DFT results

formula & symmetry & system & method & remark & result \\
\hline
scandium iron silicide (ScFeSi) & P4/nmm, #129 & - & LDA & - & DOS within ~0.4 eV of E$_F$ 0.802 states/eV per atom \\
ruthenium nickel silicide (RuNi$_4$Si$_{10}$) & R$\bar{3}$m, #166 & substitutional Ge on the Si site (Ge$_{\mathrm{Si}}$) (site 4 of 5), 10% Ge doping & r2SCAN & - & DOS within ~0.4 eV of E$_F$ 0.252 states/eV per atom \\
rhombohedral Bi & R$\bar{3}$m, #166 & Be at a substitutional site (Be$_{\mathrm{Bi}}$), 1 of 32 replaced & PBEsol & doubtful: it relaxed to a cell whose proportions differ from the given one's by over 8% & DOS within ~0.4 eV of E$_F$ 0.338 states/eV per atom \\
intermetallic CaMg$_8$Al$_4$ & C2/m, #12 & neutral O at an interstitial site (O$_{\mathrm{i}}$), 26 atoms per supercell & PBEsol & - & DOS within ~0.4 eV of E$_F$ 0.370 states/eV per atom \\
intermetallic LaYPd$_2$ & P4/mmm, #123 & neutral Pd antisite on the Y site (Pd$_{\mathrm{Y}}$), 32 atoms per supercell & r2SCAN+rVV10 & - & DOS within ~0.4 eV of E$_F$ 0.638 states/eV per atom \\
Ti$_3$Rh$_2$NiGaAl$_2$ & Amm2, #38 & neutral Rh-site vacancy (V$_{\mathrm{Rh}}$), 27 atoms per supercell & SG4 & - & DOS within ~0.4 eV of E$_F$ 0.695 states/eV per atom \\
rocksalt TiN & Fm$\bar{3}$m, #225 & - & PBEsol & - & DOS within ~0.4 eV of E$_F$ 0.404 states/eV per atom \\
DyPd2Pb & Fm-3m & - & OFR2 & - & DOS within ~0.4 eV of E$_F$ 1.443 states/eV per atom; electron spin polarization in an energy window around E$_F$ -66.55 %; largest atomic spin magnetic moment 4.576 Bohr magnetons \\
Hf2TiNbSi8 & C222 & - & HSE06 & - & DOS within ~0.4 eV of E$_F$ 0.199 states/eV per atom \\
intermetallic VPt$_{14}$Zn & P4/mmm, #123 & - & TASK & - & DOS within ~0.4 eV of E$_F$ 1.014 states/eV per atom \\
zirconium palladium arsenide (ZrPd$_5$As) & P4/mmm, #123 & neutral Zr-site vacancy (V$_{\mathrm{Zr}}$), 28 atoms per supercell & TM & - & DOS within ~0.4 eV of E$_F$ 0.304 states/eV per atom \\
Ti$_3$GaCN & P$\bar{3}$m1, #164 & - & r2SCAN+rVV10 & - & DOS within ~0.4 eV of E$_F$ 0.391 states/eV per atom \\
Au2Ag3 & I4/mmm & - & r2SCAN & - & DOS within ~0.4 eV of E$_F$ 0.238 states/eV per atom \\
iron cobalt silicide (FeCoSi) & Pnma, #62 & substitutional Ga on the Si site (Ga$_{\mathrm{Si}}$), 12.5% Ga doping & HSE06 & - & DOS within ~0.4 eV of E$_F$ 0.211 states/eV per atom; electron spin polarization in an energy window around E$_F$ -3.86 %; total spin magnetic moment of the cell 33 Bohr magnetons; largest atomic spin magnetic moment 3.096 Bohr magnetons \\
Au5Cu4Al & P4/mmm & Pd substituting for Au (next to 2 Au and 8 Cu), 1 in 20 & PBEsol & - & DOS within ~0.4 eV of E$_F$ 0.297 states/eV per atom \\
hafnium silicide (Hf$_5$Si$_3$) & P$\bar{3}$1m, #162 & substitutional Na on the Hf site (Na$_{\mathrm{Hf}}$) (8-fold site), 1 of 30 replaced & PBEsol & - & DOS within ~0.4 eV of E$_F$ 0.504 states/eV per atom \\
Cs$_2$IrFCl$_5$ & I4mm, #107 & - & BEEF-vdW & - & DOS within ~0.4 eV of E$_F$ 0.560 states/eV per atom; electron spin polarization in an energy window around E$_F$ -53.08 %; largest atomic spin magnetic moment 0.644 Bohr magnetons \\
intermetallic La$_3$Cu$_4$Zn$_7$ & C2/m, #12 & neutral Zn-site vacancy (V$_{\mathrm{Zn}}$) (next to 3 Cu and 5 Zn), 28 atoms per supercell & v2-sregTM & - & DOS within ~0.4 eV of E$_F$ 0.610 states/eV per atom \\
strontium manganese nickel germanide (Sr$_2$MnNi$_3$Ge$_4$) & C222, #21 & substitutional Fe on the Ni site (Fe$_{\mathrm{Ni}}$) (5-fold site), 1 of 9 replaced & optPBE-vdW & - & DOS within ~0.4 eV of E$_F$ 0.683 states/eV per atom; electron spin polarization in an energy window around E$_F$ -6.35 %; total spin magnetic moment of the cell 10.32 Bohr magnetons; largest atomic spin magnetic moment 3.060 Bohr magnetons \\
intermetallic TiTaAl$_4$ & Cmcm, #63 & neutral N at an interstitial site (N$_{\mathrm{i}}$), 36 atoms per supercell & MS-PBEl & - & DOS within ~0.4 eV of E$_F$ 0.442 states/eV per atom \\
intermetallic PdCuZnAl & P4mm, #99 & - & vdW-DF3-opt2 & - & DOS within ~0.4 eV of E$_F$ 0.271 states/eV per atom \\
Nb5SiAs2 & C2/c & - & rev-vdW-DF2 & - & DOS within ~0.4 eV of E$_F$ 0.565 states/eV per atom \\
CV$_2$ & P$\bar{3}$m1, #164 & substitutional Sn on the vanadium site (Sn$_{\mathrm{V}}$), 8.33% Sn doping & vdW-DF3-opt2 & doubtful: the average over energy may be far from the value at the Fermi level itself, and can even change the other way & DOS within ~0.4 eV of E$_F$ 0.616 states/eV per atom \\
intermetallic LaZn$_5$Ga$_7$ & C2, #5 & neutral O at an interstitial site (O$_{\mathrm{i}}$), 26 atoms per supercell & HSE06 & - & DOS within ~0.4 eV of E$_F$ 0.308 states/eV per atom \\
intermetallic PtMn & P4/mmm, #123 & substitutional Al on the Pt site (Al$_{\mathrm{Pt}}$), 1 of 16 replaced & HSE12s & doubtful: the run may have ended in a false, metastable or unconverged electronic or spin state & DOS within ~0.4 eV of E$_F$ 0.238 states/eV per atom; largest atomic spin magnetic moment 4.411 Bohr magnetons \\
intermetallic RuPtNi$_2$Al$_4$ & P4/mmm, #123 & substitutional Cu on the Ni site (Cu$_{\mathrm{Ni}}$) (site 1 of 2), 1 of 8 replaced & LDA & - & DOS within ~0.4 eV of E$_F$ 0.380 states/eV per atom \\
intermetallic WMnPd$_{14}$ & P4/mmm, #123 & - & HISS & doubtful: the cells may be in different spin or electronic states, so their differences needn't come from the stated change & DOS within ~0.4 eV of E$_F$ 0.498 states/eV per atom; electron spin polarization in an energy window around E$_F$ -23.14 % \\
intermetallic La$_3$Ru$_2$Sn$_7$ & P2/m, #10 & - & PBEsol & - & DOS within ~0.4 eV of E$_F$ 0.635 states/eV per atom \\
intermetallic BaZn$_2$Al$_5$ & Immm, #71 & - & SOGGA11 & - & DOS within ~0.4 eV of E$_F$ 0.292 states/eV per atom \\
lanthanum iridium tin germanide (LaIr$_2$SnGe) & Cmme, #67 & substitutional Co on the Ir site (Co$_{\mathrm{Ir}}$) (5-fold site), 1 of 12 replaced & PBEsol & - & DOS within ~0.4 eV of E$_F$ 0.609 states/eV per atom \\
lanthanum platinum arsenide (La$_2$PtAs$_2$) & P6$_3$/mmc, #194 & substitutional Sn on the As site (Sn$_{\mathrm{As}}$) (6-fold site), 1 of 12 replaced & r2SCAN+D3(BJ) & - & DOS within ~0.4 eV of E$_F$ 0.287 states/eV per atom \\
In$_5$N$_3$P$_2$ & R3m, #160 & neutral N-site vacancy (V$_{\mathrm{N}}$) (site 1 of 3), 30 atoms per supercell & r2SCAN+SOC & - & DOS within ~0.4 eV of E$_F$ 0.146 states/eV per atom \\